{"compound": "tungsten trisulfide (WS3)", "space_group": "No. 221", "system": "+2.4% equibiaxial strain in (111)", "method": "optB88-vdW", "remark": "without LO-TO splitting", "highest phonon wavenumber at q = 0 (without LO–TO splitting) [cm^-1]": 346}